First-principles data

DFT (r2SCAN) run on FeIrGa (space group P-62m) finished: ħω_p = 3.93 eV, Fermi-surface rms average of vF = 4.81 ×10⁵ m/s, ρ0 × λ = 17.3 ×10⁻¹⁶ Ω m², lowest plasma frequency ωp = 3.79 eV, ħω_p (max) = 4.20 eV, best-axis ρλ = 12.0 ×10⁻¹⁶ Ω m²
DFT (r2SCAN) run on trigonal NiPd2Sb6 (nickel palladium antimonide) (space group P-31m, trigonal) finished: ħω_p = 3.81 eV, Fermi-surface rms average of vF = 5.92 ×10⁵ m/s, ρ0 × λ = 21.5 ×10⁻¹⁶ Ω m², lowest plasma frequency ωp = 3.67 eV, ħω_p (max) = 4.06 eV, best-axis ρλ = 19.4 ×10⁻¹⁶ Ω m²
DFT (r2SCAN) run on orthorhombic La2IrSi3 (lanthanum iridium silicide) (space group Fmmm, orthorhombic) finished: ħω_p = 1.90 eV, Fermi-surface rms average of vF = 3.19 ×10⁵ m/s, ρ0 × λ = 47.0 ×10⁻¹⁶ Ω m², lowest plasma frequency ωp = 1.73 eV, ħω_p (max) = 2.13 eV, best-axis ρλ = 39.9 ×10⁻¹⁶ Ω m²
DFT (r2SCAN) run on tetragonal Sc12IrIn3 intermetallic (space group P4/mmm, tetragonal) finished: ħω_p = 1.82 eV, Fermi-surface rms average of vF = 1.93 ×10⁵ m/s, ρ0 × λ = 31.6 ×10⁻¹⁶ Ω m², lowest plasma frequency ωp = 1.56 eV, ħω_p (max) = 1.94 eV, best-axis ρλ = 27.5 ×10⁻¹⁶ Ω m²